Calculated properties

Crystal, System, Method, Remark, Result
surface reaction cyclo[C(CH₃)CH₂CH₂CH₂CH₂](ads) → cyclo[C(CH₃)CH₂CH₂CH₂CH](ads) + H(ads) on Al₃Sc(111) with mixed Al/Sc termination, -, r2SCAN+rVV10//rev-vdW-DF2, not checked against measurements, reaction energy (each species adsorbed separately) -0.14 eV
amorphous WO3 with 4.1 OH per nm² (a model of tungsten's native oxide), "reaction Ru(tmm)(CO)3 → Ru(tmm)(CO)2* + CO (Ru(tmm)(CO)3 = tricarbonyl(trimethylenemethane)ruthenium) at a full inhibitor layer of butylphosphonic acid (bound by BuPO3H2 + OH* → PC4H10O3* + H2O; 1.4 per nm²), less one molecule per cell,, 1.46 nm² cell", r2SCAN+rVV10, not checked against measurements; one patch of a glass that a learned potential made, reaction energy (from the separated reactants to the adsorbed products) 0.56 eV; reaction energy (from the separated reactants to the separated products) 0.88 eV
reaction Ru(acac)2(CO)2* → Ru(CH3C(O)CHC(CH2)O)(acac)(CO)2* + H* on Ru(0001), acac: acetylacetonate, r2SCAN+rVV10//rev-vdW-DF2, this method puts whole depositions too far uphill, reaction energy (each species adsorbed separately) -1.80 eV
SiH(CH₃)₃* → Si(CH₃)₃* + H* on Co(0001), -, r2SCAN+rVV10//rev-vdW-DF2, not checked against measurements, reaction energy (each species adsorbed separately) -1.19 eV
a-Al₂O₃ (7.2 OH/nm²), "reaction OH* + EtSH → SEt* + H2O (EtSH = ethanethiol), 1.11 nm² supercell", ωB97M-V//r2SCAN+rVV10, not checked against measurements; one patch of a glass that a learned potential made; other bonds change too; the slab has a lower form, reaction energy (from the separated reactants to the adsorbed products) -0.07 eV; reaction energy (from the separated reactants to the separated products) 0.98 eV; desorption energy of the gaseous product 1.05 eV
the reaction MoCl5* → MoCl4* + Cl* on Mo(321), -, r2SCAN+rVV10//rev-vdW-DF2, this method puts whole depositions too far uphill, reaction energy (each species adsorbed separately) -1.27 eV
the reaction CH2C(O)N* → CH2* + NCO* on Cu(111), -, r2SCAN+rVV10//rev-vdW-DF2, not checked against measurements, reaction energy (each species adsorbed separately) -0.21 eV
Br-covered Ge(111), "reaction H2(g) + Br* → H* + HBr(g) (exchange with a surface group; the two bonds swap partners) at a surface Ge atom, 1.25 nm² cell", HSE06-D3(BJ)//r2SCAN+rVV10 with a CCSD(T) cluster correction, not checked against measurements, "reaction energy (from the separated reactants to the separated products) 0.69 eV; reaction energy (from the separated reactants to the adsorbed products, before desorption) 0.41 eV; desorption energy of the gaseous product 0.28 eV"
reaction Ru(acac)2(CO)2* → Ru(CH3C(O)CC(CH3)O)(acac)(CO)2* + H* on Ru/Si-terminated CsCl-type RuSi(110), acac: acetylacetonate, optB88-vdW//rev-vdW-DF2, this method puts whole depositions too far uphill, reaction energy (each species adsorbed separately) -0.71 eV
bare tungsten(110), "reaction Ru(EtCp)2 → C14H17Ru* + H* (by C-H scission; Ru(EtCp)2 = bis(ethylcyclopentadienyl)ruthenium) at a full inhibitor layer of acetylacetone (enol) (bound by Hacac → C5H7O2* + ½ H2; 2.7 per nm²), 1.48 nm² supercell", r2SCAN+rVV10, not checked against measurements, reaction energy (from the separated reactants to the adsorbed products) 0.58 eV
the reaction MoO2(NH)Cl2* → MoO2(HCl)NCl* on Mo/N-terminated β-Mo2N(001), -, RPBE//rev-vdW-DF2, this method puts whole depositions too far uphill, reaction energy (each species adsorbed separately) 1.17 eV
α-quartz SiO2(0001) with 9.7 geminal silanols per nm², "etch step (*O)Si(OH)3 + H2O(g) + NH3(g) → *OH + NH3(g) + Si(OH)4(g) (H2O breaking the last Si-O back bond, with NH3 as the proton's relay; once the site has reacted with 1 H2O), 1.44 nm² cell", HSE06-D3(BJ)//r2SCAN+rVV10 with a CCSD(T) cluster correction, not checked against measurements; other bonds change too, "reaction energy (from the separated reactants to the separated products) 0.86 eV; reaction energy (from the separated reactants to the adsorbed products, before desorption) -0.53 eV; desorption energy of both gaseous products 1.39 eV"